Computed values

Task: estimate the DFT-HSE06 result for N on O's site in amorphous InGaZnO4 (at an O site originally bonded to Ga at 1.91 Å, In at 2.14 Å, In at 2.26 Å, In at 2.33 Å, Fermi level at the conduction band minimum, against ½N2 and ½O2) (remark: a learned potential made the glass; not checked against measurements, and a related check on crystals missed; a single hole may be bound too weakly; one site in one model).
Answer: formation energy (charge 0) 4.94 eV

Task: estimate the rev-vdW-DF2 result for Rh(chd) adsorbed on Rh(111) (chd: 1,3-cyclohexadiene).
Answer: shortest bond from adsorbate Rh to surface Rh 2.54 Å, longest Rh-C bond length within the adsorbate 2.17 Å and longest C-C bond length within the adsorbate 1.55 Å

Q: What does DFT-PBEsol give for one adsorbed Ir atom at a B-type step (triangular microfacet) of Ir(111) with an alternating Ir–Ni step edge (remark: the adatom is metastable, as it's lower once it enters or rearranges the surface; the added element's arrangement is assumed)?
A: The distance to the nearest Ir atom (at the step's foot) is 2.50 Å, the Bader charge (at the step's foot) is -0.10 e and the magnitude of its Hirshfeld spin moment (at the step's foot) is 0.00 μB.

Task: estimate the PBEsol (partly with r²SCAN force constants) + T-matrix and Boltzmann transport result for Al_Sn in rutile SnO2 (q = -1, defect density 1×10²⁰ cm⁻³, without phonon-carrier scattering, orientational average) (remark: the same calculation in r2SCAN missed its lab check on dopants that give free carriers; the defect's scattering is probably a little low).
Answer: reduction of the lattice thermal conductivity at 300 K 17 % and added thermal resistivity at 300 K 5.5 m K/kW

Task: estimate the LAK + Boltzmann transport with a constant mean free path result for LuIr2 (space group Fd-3m) (relaxed using the r2SCAN functional) (remark: not checked against measurements).
Answer: transverse orbital magnetoresistance Δρ/ρ (averaged over three axes, with field times mean free path at 100 T nm) 4.9 %, transverse orbital magnetoresistance Δρ/ρ (averaged over three axes, with field times mean free path at 1000 T nm) 89 %, longitudinal orbital magnetoresistance Δρ/ρ (averaged over three axes, with field times mean free path at 100 T nm) 1.4 % and longitudinal orbital magnetoresistance Δρ/ρ (averaged over three axes, with field times mean free path at 1000 T nm) 20 %

Task: estimate the B2GP-PLYP-D3(BJ)//ωB97X-D3(BJ) result for the gas-phase ion-pair formation e⁻ + GeCl3(OPh) → GeCl2(OPh)⁺ + Cl⁻ + e⁻ (remark: not checked against measurements).
Answer: thermochemical threshold energy at 0 K 8.26 eV

Task: estimate the ωB97M-V/C-PCM//B3LYP-D4 result for the aqueous cleavage of the Si-O bond of SiF2-O in the ring SiF2O(SiH2O)3 (a cluster model of SiO2) by HF with H3O⁺ (3 more waters included explicitly, 1 mol dm⁻³ etchant with its components already associated, proceeds associatively) (remark: this method missed its lab check).
Answer: Gibbs energy barrier at 25 °C (largest rise from the reactants or any minimum reached first) 74.4 kJ/mol and log10 of the Eyring rate per bond in s⁻¹ (25 °C, 1 mol/L of preassociated etchant) -0.2

Task: estimate the r²SCAN+rVV10 result for the etch step (*O)3SiF + H2S(g) → (*O)2SiF(SH) + *OH (H2S breaking the Si-O back bond) on a-SiO2 surface with OH coverage of 4.1 nm⁻² (cleavage of the 1.63 Å bond of the Si initially coordinated by F at 1.58 Å and O at 1.60, 1.61 and 1.63 Å, cell area 1.45 nm²) (remark: one patch of a glass that a learned potential made; one site of one small amorphous model; the reference surface relaxed to a lower form; the surface is metastable, as it has a lower form).
Answer: change in the cell's outward dipole (with the products adsorbed, from the surface before the step) 0.50 e Å

Task: estimate the HSE06 on r²SCAN geometries result for an O atom (bonded to 1 Ga and 2 Zn; 3.24 Å from the defect) at interstitial H (charge -1; as H on metal; nearest metals Zn at 1.6 Å, Zn at 1.8 Å, Zn at 2.8 Å, Zn at 3.2 Å and Ga at 3.3 Å) in amorphous gallium zinc oxide with an atomic Ga:Zn ratio of 1:2 (remark: such values missed their lab check; a learned potential made the glass; usually not the lowest form at this charge; includes a lasting rearrangement of the glass).
Answer: quadrupole coupling C_Q of ¹⁷O 4.47 MHz

Task: estimate the PBEsol on rescaled r²SCAN geometries result for an unsupported (100) film with a thickness of 0.72 nm, made of Cu (space group Fm-3m) (slab of 4 atomic layers, ordered N adlayer (7.8 atoms/nm²) on the top surface, 300 K, transport along [011]) (remark: not checked against measurements).
Answer: ballistic conductance per width (Fermi level shifted by -0.2 eV) 5.54 G₀/nm, ballistic conductance per width (Fermi level shifted by -0.1 eV) 5.15 G₀/nm, ballistic conductance per width (Fermi level shifted by +0.1 eV) 5.10 G₀/nm and ballistic conductance per width (Fermi level shifted by +0.2 eV) 5.32 G₀/nm

Task: estimate the ωB97M(2)//PBE0-D3(BJ) result for the gas-phase reaction SiH(NMe2)3 + HF → SiF(NMe2)3 + H2.
Answer: reaction enthalpy at 298 K -151.6 kJ/mol

Task: estimate the transition-state theory on optB88-vdW//r²SCAN+rVV10 result for MoF6 adsorbed on a full inhibitor layer of bis(dimethylamino)dimethylsilane (bound by SiMe2(NMe2)2 → SiC4H12N* + C2H6N*; 1.3 per nm²), less one molecule per cell, on clean (110) facet of W (1.48 nm² slab cell, gas phase at 10 Pa) (remark: not checked against measurements; with estimated vibrations).
Answer: log10 of the equilibrium fractional coverage by the intact molecule, ignoring reactions (400 °C) 0.0

Task: estimate the r²SCAN+rVV10//rev-vdW-DF2 result for cyclo[CH2CH2CH2CHCH] adsorbed on Si-terminated C49-TiSi2(021) (axes a < c < b) (remark: the same calculation in rev-vdW-DF2 missed its lab check).
Answer: adsorption energy (negative if bound) -1.45 eV and formation energy (against CH4(g) and H2(g)) 3.98 eV

Task: estimate the r²SCAN + T-matrix and Boltzmann transport result for La_Mg in MgO (charge state +1, free-carrier scattering neglected, defect concentration 1 × 10²⁰ cm⁻³) (remark: this method missed its lab check on dopants that give free carriers; the defect's scattering is probably a little low).
Answer: lattice thermal conductivity at 200 K 46.7 W/(m K), lattice thermal conductivity at 400 K 27.0 W/(m K) and lattice thermal conductivity at 600 K 18.7 W/(m K)

Q: What does ωB97M-V/SMD//B3LYP-D4 give for the Al(OH)2(H2O)-NHAl(OH)2(H2O) cluster model of AlN at the second transition state of Al–N cleavage by F⁻(aq) (3 further explicit waters, etchant at 1 mol/L, a path on which the metal first binds the new group; at this point: Al-N breaks)?
A: The Al-N Wiberg bond order (bond to the leaving group) is 0.13, the intrinsic atomic orbital charge on the central Al is 1.51 e and the intrinsic atomic orbital charge on the leaving N is -1.07 e.

Q: What does LAK + Boltzmann transport give for CsCl-type ScAl(110) with one O adatom per surface cell (slab cell with in-plane area A = 128 Å^2) (remark: the same calculation in r2SCAN missed its lab check on pure metals; the bare face reconstructs in this cell)?
A: The diffuseness 1 - p of electron scattering (share of drift momentum lost, 0 if specular) is 0.216, the added resistivity times thickness per surface of a thick film (averaged over current directions) is 8.32 μΩ cm nm, the added resistivity times thickness per surface of a thick film (current along [001]) is 7.15 μΩ cm nm, the added resistivity times thickness per surface of a thick film (current along [1-10]) is 9.47 μΩ cm nm, the diffuse-scattering cross-section per defect is 22.8 Å² and the rise in resistivity times thickness over the clean surface's, scaled to one defect per nm² is 8.77 μΩ cm nm.